| Crystal | Case | Method | Remark | ¹⁷O quadrupolar coupling constant C_Q [MHz] |
|---|---|---|---|---|
| low-density a-InGaZnO4 (ρ = 5.24 g/cm³) | O atom (bonded to 1 In, 1 Ga and 1 Zn; 2.60 Å from the defect) at interstitial H (charge -1; as H on metal; nearest metals Zn at 1.8 Å, In at 1.9 Å, Zn at 2.7 Å, Ga at 2.7 Å and In at 2.8 Å) | LAK on r2SCAN geometries | such values missed their lab check; a learned potential made the glass; usually not the lowest form at this charge; includes a lasting rearrangement of the glass | 4.95 |